SnO (#29) / r2SCAN+rVV10 / mass density 5.88 g cm⁻³ / energy relative to the most stable decomposition products 59 meV atom⁻¹ / atomisation energy per atom 4.56 eV per atom; vs lab value: SnO (P4/nmm): cohesive energy = 837.1 kJ/mol (enthalpy of atomisation at 298.15 K); SnO (tP4, P4/nmm): density = 6.45 g/cm³
Ba2TiOF6 (Cc) / r2SCAN+U+rVV10 / mass density 4.53 g cm⁻³ / energy relative to the most stable decomposition products 96 meV atom⁻¹